Computed values

1. HCN* dissociation to CH* + N* on the Al$_3$Sc(111) surface exposing both Al and Sc: rev-vdW-DF2 (remark: this method missed its lab check) activation energy from the adsorbed reactant 0.59 eV, apparent activation barrier, referenced to the gas-phase reactant -1.15 eV
2. second transition state in the aqueous cleavage of the Si-O bond of SiH(OH)2-OSiH3 (a cluster model of hydrogen silsesquioxane) by HF with H3O⁺, 3 further explicit waters, etchant at 1 mol/L, its parts already together, associative path; at this point: H transfer: ωB97M-V/SMD//B3LYP-D4 WBI(Si–O_leaving) 0.45, net atomic charge of the silicon centre from intrinsic atomic orbitals 1.67 e, leaving O atom charge (IAO) -0.94 e
3. tungsten–osmium neutral-atom pair in isolation, lowest electronic state found, head-on collision, by centre-of-mass energy: scalar-relativistic ωB97M-V (remark: not checked against measurements) distance of closest approach at 300 eV 0.984 Å, distance of closest approach at 1000 eV 0.761 Å, distance of closest approach at 3000 eV 0.580 Å
4. Al(CH$_3$)I* fragmentation step giving AlI* + CH$_3$* on an Cu(111) slab: r2SCAN+rVV10//rev-vdW-DF2 (remark: this method puts whole depositions too far uphill; a bond is so stretched that an adsorbate may be little more than its pieces) reaction energy at infinite separation of the adsorbed species 0.90 eV
5. non-crystalline In-Ga oxide of metal composition In:Ga = 2:1, O atom (bonded to 4 In; 3.06 Å from the defect) at interstitial H (charge -1; as a hydroxyl; nearest metals In at 2.4 Å, In at 2.6 Å, In at 2.7 Å, In at 2.8 Å and Ga at 3.1 Å): LAK on r2SCAN geometries (remark: such values missed their lab check; a learned potential made the glass; metals trap two of the electrons, and in HSE06 such forms are almost never as stable as charge +1) C_Q(¹⁷O) -2.34 MHz
6. amorphous In-Ga-Zn-O (In:Ga:Zn = 2:1:1), In atom (neighbours O at 2.13, 2.20, 2.21, 2.23, 2.23 and 2.25 Å; nearest metal Zn at 3.08 Å; 4.31 Å from the defect) at interstitial H (charge 0; as H on metal; nearest metals Zn at 1.7 Å, In at 2.5 Å, Ga at 2.6 Å, In at 2.7 Å and In at 2.7 Å): LAK on r2SCAN geometries (remark: a learned potential made the glass; this form is never the stable one in HSE06) N$_s$↑ − N$_s$↓ in the atom's PAW sphere -0.002 electrons, l = 1 projected spin population in the atom's PAW augmentation sphere -0.001 electrons, d-orbital spin population in the atom's PAW sphere 0.001 electrons
7. Ru/Mo(110), single adatom at a close-packed step: transition-state theory on RPBE with r2SCAN+rVV10's prefactor (remark: the same calculation in r2SCAN+rVV10 missed its lab check on barriers) hopping rate per path along the step edge, at its foot, at 25 °C 410 s⁻¹, hopping rate per path along the step edge, at its foot, at 100 °C 38000 s⁻¹, hopping rate per path along the step edge, at its foot, at 250 °C 6.6e+06 s⁻¹, hopping rate per path along the step edge, at its foot, at 400 °C 1.2e+08 s⁻¹
8. solid Ga(iPr-amd)2Cl, molecular crystal, space group C2/c, 2 formula units per primitive cell: r2SCAN+rVV10//rev-vdW-DF2 (remark: the same calculation in rev-vdW-DF2 missed its lab check on differences between like compounds) electronic energy change on sublimation (no vibrational terms) 151.0 kJ/mol, heat of sublimation at 298 K (approximated as static energy − 2RT) 146.0 kJ/mol
9. hydroxylated monoclinic HfO2(-111), with 2.3 terminal OH and 2.3 bridging OH per nm², band of the antisymmetric Hf-O stretch of O bonded to two Hf (mixed with the skeletal bend at Hf bonded to seven O; one mode per cell) at the reacting site after the step O-H* + Hf(OMe)4 → O-Hf(OMe)3* + MeOH, 1.3 nm² cell: r2SCAN+rVV10 (remark: not checked against measurements; the product may have lower forms) integrated IR absorption intensity per cell, polarised along the surface normal 77 km/mol
10. gas-phase reaction GeH3(OiPr) → GeH3(OH) + propene: PBE0-D3(BJ) (remark: not checked against measurements) reaction enthalpy at 298 K 69.4 kJ/mol, ΔS(298 K, 1 bar) for the reaction 169 J/(mol K)
11. gas-phase abstraction Nb((CH3)3CN)(N(CH3)2)3 + H → Nb((CH3)3CN)(CH3NCH2)(N(CH3)2)2 + H2: PW6B95-D3(BJ)//ωB97X-D3(BJ) (remark: the same calculation in ωB97M-V missed its lab check on activation energies) activation enthalpy ΔH‡ at 298 K for the doublet pathway from isolated reactants 3.4 kJ/mol
12. amorphous In-Ga-Zn-O (In:Ga:Zn = 3:1:1), O atom (neighbours In at 2.14 Å (which has 5 O), In at 2.22 Å (5 O), In at 2.32 Å (4 O), In at 2.33 Å (6 O); 2.74 Å from the defect) at an O vacancy (charge +1; the missing O was bonded to 1 In and 3 Zn; nearest metals In at 2.1 Å, Zn at 2.2 Å, Zn at 2.5 Å, Zn at 2.7 Å and Zn at 3.3 Å): DFT (r2SCAN) (remark: a learned potential made the glass; it may ionize in a larger cell; this form is never the stable one in HSE06) N$_s$↑ − N$_s$↓ in the atom's PAW sphere 0.012 electrons, l = 1 projected spin population in the atom's PAW augmentation sphere 0.038 electrons